Simulation summary

Compound  Symmetry  Case  Functional  Remark  Result
Ga$_{2}$O$_{3}$ (amorphous)  -  O atom (neighbours Ga at 1.84 Å (which has 4 O), Ga at 1.86 Å (3 O), Ga at 2.13 Å (5 O); 3.26 Å from the defect) at an O vacancy (charge +1; the missing O was bonded to 2 Ga; nearest metals Ga at 1.8 Å, Ga at 1.9 Å, Ga at 2.6 Å, Ga at 3.6 Å and Ga at 3.6 Å)  r²SCAN  a learned potential made the glass; the structure isn't a minimum in HSE06; this form is never the stable one in HSE06  net s spin on the atom (in its PAW sphere) 0.002 electrons; net p spin on the atom (in its PAW sphere) 0.036 electrons
gas-phase reaction AlF3(AsH3) → AlF3 + AsH3  -  -  a collision-limit estimate on ωB97M-V//PBE0-D3(BJ)  not checked against measurements  log10 of an upper bound on the high-pressure rate constant in s⁻¹ (200 °C) 9.6; log10 of an upper bound on the high-pressure rate constant in s⁻¹ (300 °C) 10.8; log10 of an upper bound on the high-pressure rate constant in s⁻¹ (400 °C) 11.7
surface-hydroxylated m-HfO$_{2}$($\bar{1}$11) (2.3 OH_t and 2.3 OH_br per nm²)  -  Si atom (in C5H13O2Si; bonded to 2 O and C, and to 2 O of the surface) of the adsorbed product of the step O-H* + Si(nPr)(OMe)3 → O-Si(nPr)(OMe)2* + MeOH, coverage 0.76 per nm²  PBEsol ΔSCF on r²SCAN+rVV10 geometries  not checked against measurements; the product may have lower forms  core-level Si 2p3/2 binding-energy shift (relative to Si bonded to 3 O and C in gaseous Si(nPr)(OMe)3) -0.42 eV
4H-SiC (P63mc) with Al on 2.08% of the Si sites (1.0×10²¹ cm⁻³)  -  periodic array of neutral dopants, site beside 4 C (hexagonal), at the undoped r2SCAN lattice, site symmetry 3m, no spin-orbit coupling  HSE06 on r²SCAN geometries  not checked against measurements  calculated band gap of the undoped host 3.136 eV
HfO$_{2}$ on In$_{3}$GaZn$_{2}$O$_{8}$ (both amorphous)  -  O atom (bonded to 1 Sn at 2.06 Å, 1 Zn at 2.22 Å and 2 In at 2.25 to 2.40 Å; bonded to the added Sn; 4.5 Å into the amorphous In3GaZn2O8 from the interface) at Sn on In's site with added H (charge +2; 4.4 Å into the amorphous In3GaZn2O8 from the interface) in a stack  r²SCAN ΔSCF on HSE06 geometries  atoms' shifts narrowly missed their lab check; one small model of the interface  core-level O 1s binding-energy shift (relative to the mean line inside the amorphous In3GaZn2O8 without the defect) 0.57 eV
W(110) (clean surface)  -  bis(ethylcyclopentadienyl)ruthenium adsorbed on a full inhibitor layer of trimethoxy(propyl)silane (bound by Si(nPr)(OMe)3 → SiC5H13O2* + CH2O* + ½ H2; 2.0 per nm²), 1.48 nm² cell, gas at 10 Pa  transition-state theory on rev-vdW-DF2//r²SCAN+rVV10  not checked against measurements; with estimated vibrations  log10 of the equilibrium fractional coverage by the intact molecule, ignoring reactions (250 °C) -6.3
dissociation of adsorbed N$_{2}$H$_{4}$ into adsorbed NH$_{2}$NH and H on NH-precovered Rh(111) (4.0 NH per nm²)  -  1.01 nm² cell  harmonic transition-state theory on RPBE//rev-vdW-DF2  any barrier to entering the layer is left out  log10 of the reaction probability per collision from the gas (300 °C, if the layer doesn't block it) -9.2
LuAlB4  Cmmm  r2SCAN structure, axes c < a < b  r²SCAN + spin-orbit coupling  -  product ρλ of resistivity and mean free path (constant mean free path, along a) 30.5 ×10⁻¹⁶ Ω m²; product ρλ of resistivity and mean free path (constant mean free path, along b) 42.0 ×10⁻¹⁶ Ω m²; product ρλ of resistivity and mean free path (constant mean free path, along c) 12.4 ×10⁻¹⁶ Ω m²; product ρλ of resistivity and mean free path (constant mean free path, from the conductivity's mean over directions) 21.9 ×10⁻¹⁶ Ω m²
first-order saddle point on the gas-phase potential energy surface for WF$_{6}$ + cyclo[NHSiH$_{2}$NHSiH$_{2}$] → W(NHSiH$_{2}$NHSiH$_{2}$F)F$_{5}$  -  singlet path; second reactant: a molecular model of a silazane ring of two Si; surface modeled: silicon nitride  ωB97X-D3(BJ)  -  Si-F distance (forming bond) 1.96 Å; Si-F Mayer bond order (forming bond) 0.43
gaseous Ru(OMe)2  -  name: dimethoxoruthenium  B2GP-PLYP-D3(BJ)//ωB97X-D3(BJ)  not checked against measurements; a ground state's spin is unsure  adiabatic ionization energy 7.42 eV
Ru(0001) with a single adatom  -  reaction Ru* + 2 HCl(g) + 3 CO(g) → RuCl2(CO)3(g) + H2(g) at the added Ru atom (originally bonded to 3 Ru), 1.57 nm² cell  RPBE//r²SCAN+rVV10  not checked against measurements; its electronic state is in doubt  overall reaction energy per atom removed -3.65 eV
amorphous phase of HfSiO$_{4}$  -  reaction Hf-O + HCl → Hf-Cl + H-O of one molecule with one Hf-O bond, at one 1.99 Å bond picked for a low transition state, with the attacked Hf bonded to 5 O, and the leaving O to 1 Si and 1 Hf at an angle of 109° to the bond  PBE0-D3(BJ) on r²SCAN+rVV10 geometries  the same calculation in r2SCAN+rVV10 missed its lab check on reaction energies; a learned potential made the glass; other bonds change too; the search is unsure in glasses with a metal; the attacked bond doesn't fully break  reaction energy (from the free gas and the empty glass, negative if favourable) -0.69 eV
bare Cu(111) slab  -  Zn atom (in CH3Zn; bonded to C, and to 3 Cu of the surface) of reacted ZnMe2 (split into CH3Zn (on Cu) and CH3 (on Cu)), coverage 1.14 per nm²  PBEsol ΔSCF on r²SCAN+rVV10 geometries  its lab check passed, but had no case like this; its calibration, in a metal, may not carry over; other products may be lower  core-level Zn 2p3/2 binding energy (from the Fermi level, calibrated to one measured line) 1021.27 eV
CsCl-type LiPd  -  r2SCAN structure  HSE06 + Boltzmann transport with a constant mean free path  not checked against measurements  transverse orbital magnetoresistance Δρ/ρ (averaged over three axes, with field times mean free path at 100 T nm) 0.032 %; transverse orbital magnetoresistance Δρ/ρ (averaged over three axes, with field times mean free path at 1000 T nm) 1.4 %; longitudinal orbital magnetoresistance Δρ/ρ (averaged over three axes, with field times mean free path at 100 T nm) 0.008 %; longitudinal orbital magnetoresistance Δρ/ρ (averaged over three axes, with field times mean free path at 1000 T nm) 0.47 %
zinc-blende BP  F-43m  Mo on B's site, charge -1, no free-carrier scattering, 1e20 defects/cm³  HSE06 (partly with r²SCAN force constants) + T-matrix and Boltzmann transport  the same calculation in r2SCAN missed its lab check on dopants that give free carriers; from a small supercell, whose images affect the defect strongly  reduction of the lattice thermal conductivity at 300 K 73 %; added thermal resistivity at 300 K 5.0 m K/kW
initially clean NiSi(010) (Pnma setting, b the shortest axis) after adsorption of 14.2 H/nm²  -  reaction 1/2 H2(g) → H(surface), 1.13 nm² cell  rev-vdW-DF2//r²SCAN+rVV10  not checked against measurements; a rebuilt layer, which a real surface needn't reach; the starting surface has a lower form  mean reaction energy (from zero up to this coverage) -0.27 eV; mean reaction energy (from 10.6 per nm² up to this coverage) -0.06 eV